DFT results

We ran r²SCAN on HSE06 geometries on a substitutional Si impurity at the Ga site neighboring a substitutional Li impurity at the Ga site (Si$_{Ga}$–Li$_{Ga}$) in alpha-gallium nitride (charge +1, spin 1, about C1 symmetry, nucleus: Ga with 4 N at 1.93 to 1.95 Å, 1.95 Å from the atom with the most spin) (remark: the isotropic part lacks core polarization; in a test radical the isotropic part was over 25% off the all-electron value) and found that its ⁶⁹Ga isotropic hyperfine coupling is -49.3 MHz and its anisotropic part (A∥ − a$_{iso}$)/2 of the ⁶⁹Ga hyperfine interaction is -0.62 MHz.